Formula & Space group & Case & measured & Functional & Remark & Result \\
\hline
(1 1 0)-oriented ordered Zr$_{0.5}$Ti$_{0.5}$S surface & P4mm & 7.4 Å thick film & - & PBEsol & - & mean nearest-neighbour distance 2.421 Å; film thickness measured between the outermost atomic centers 5.456 Å; shortest interatomic distance 2.270 Å \\
Fe$_2$CoPd & P4/mmm & - & - & PBEsol & - & K$_0$ 193 GPa \\
ordered GaSe$_{0.875}$S$_{0.125}$ & Cm & Al$_\text{Ga}$ (site 2 of 8), sublattice concentration 1/16 & - & HSE06@PBE & - & calculated largest energy gap near the Fermi level 1.678 eV; calculated HOMO-LUMO gap 1.678 eV \\
ordered Mg$_{0.5}$Cd$_{0.25}$Zn$_{0.25}$O & P4/mmm & neutral Cd$_\text{Mg}$, 32 atoms per supercell & - & PBE & - & calculated largest energy gap near the Fermi level 0.204 eV; calculated HOMO-LUMO gap 0.204 eV \\
AgInS$_2$ & Fdd2 & neutral V$_\text{Ag}$, biaxially strained by -1% in the (110) plane, supercell of 32 atoms, pure-element chemical potentials & - & PET-MAD-S 1.6 (machine-learned potential) & - & formation energy E$_f$ 0.69 eV \\
Nb$_3$WSi$_8$ & Immm & neutral V$_\text{Nb}$ (site 1 of 2), 36 atoms per supercell, pure elements as reference & - & r²SCAN & - & formation energy E$_f$ 4.70 eV \\
SnPt$_2$S$_6$ & P$\bar{3}$1m & two-dimensional (2D) nanosheet, 2L & - & optB88-vdW & - & calculated lowest direct band-gap energy E$_{dir}$ 1.450 eV \\
ordered W$_{0.25}$Mo$_{0.75}$Te$_2$ & Pm & Se$_\text{Te}$ (site 1 of 8), sublattice concentration 1/16 & - & vdW-DF2 & doubtful: it includes the strain energy of another functional's geometry & substitution energy E$_{sub}$ -0.71 eV \\
In$_6$Al$_5$GaP$_{10}$As$_2$ & P1 & - & - & SCAN & - & orientationally averaged effective hole mass (harmonic average) 0.248 m0 \\
Cu & Fm-3m & (110) surface, 19.3 Å film & - & PBE+D3 & - & electronic DOS in a window of about ±0.2 eV centered on the Fermi energy 0.318 states/eV per atom \\
(0 0 1)-oriented monoclinic ZnWO$_4$ surface & - & 5.0 Å thick film & - & PBE & - & E$_{vac}$ − E$_{CBM}$ 3.94 eV \\
TiMoAlC & P$\bar{3}$m1 & - & - & PET-MAD-S 1.6 (machine-learned potential) & without LO-TO splitting & highest-frequency Γ mode without LO–TO splitting 631 1/cm \\
PtCu3 & Pmmm & (110) surface, 4.3 Å film & - & PBEsol & doubtful & electronic DOS in a window of about ±0.2 eV centered on the Fermi energy 0.534 states/eV per atom \\
AgCuAs2S2(100) surface & Pmn21 & t_film = 3.9 Å & - & r²SCAN & doubtful: it includes the strain energy of another functional's geometry & γ$_{surf}$ 0.35 J m-2 \\
high quartz (SiO$_2$) & - & - & SiO2 (amorphous, vitreous): formation enthalpy -903.49 kJ/mol (298 K) & SevenNet-l3i5 (machine-learned potential) & - & formation energy -2.79 eV per atom \\
CoNiSi$_2$ & P2$_1$ & neutral Ni$_\text{Co}$, 32 atoms per supercell & - & PBE & - & electronic DOS in a window of about ±0.4 eV centered on the Fermi energy 0.362 states/eV per atom \\